Computed values

NbSiC2 (space group P3m1, trigonal), point defect N_C (next to 3 Si), on 1 of 16 sublattice sites
functional: DFT (PBE)
energy of substitution: -1.22 eV

zinc-blende GaAs (space group F-43m), Fe substituting for Ga, 1 in 16
functional: SCAN
remark: doubtful: it includes the strain energy of another functional's geometry
energy of substitution: 1.50 eV

TiWC2 (space group R-3m), B substituting for C, 1 in 26
functional: r2SCAN meta-GGA
energy of substitution: 0.14 eV

K2BiNbO6 (space group Fm-3m, cubic), point defect Mo_Bi, on 1 of 4 sublattice sites
functional: RPBE
remark: doubtful: it includes the strain energy of another functional's geometry
energy of substitution: -7.65 eV

α-AlF3, point defect Cd_Al, on 1 of 8 sublattice sites
functional: DFT-LDA
remark: doubtful: it includes the strain energy of another functional's geometry
energy of substitution: 9.57 eV

LiCa2Tl (space group Fm-3m), Ge substituting for Tl, 1 in 8
functional: PET-MAD-S 1.6 (machine-learned potential)
energy of substitution: -0.33 eV

MnCl2 (space group C2/m, monoclinic), point defect O_Cl, on 1 of 24 sublattice sites
functional: r²SCAN+rVV10
remark: doubtful: it includes the strain energy of another functional's geometry
energy of substitution: 0.53 eV

HfSiC2 (space group P3m1), In substituting for Si (site 3 of 3), 1 in 9
functional: DFT (PBE)
remark: doubtful: it includes the strain energy of another functional's geometry
energy of substitution: 2.34 eV

Ga4Te3Se (space group P-3m1, trigonal), point defect P_Te (site 3 of 3), on 1 of 18 sublattice sites
functional: r²SCAN+D3(BJ)
energy of substitution: 0.80 eV

CaHfAs2 (space group R-3m, rhombohedral), point defect Sc_Hf, -0.5% biaxial strain in the (0001) plane (cubic {111}), 1 in 7 substituted
functional: DFT (PBEsol)
energy of substitution: -0.24 eV

AlP (space group Imm2, orthorhombic), point defect Te_P, +0.8% biaxial strain in the (110) plane, 1/16 doping
functional: WC
remark: doubtful: it includes the strain energy of another functional's geometry
energy of substitution: 1.27 eV

CuPt-type InGaAs2, point defect Mg_In, on 1 of 7 sublattice sites
functional: r2SCAN meta-GGA
remark: doubtful
energy of substitution: 0.10 eV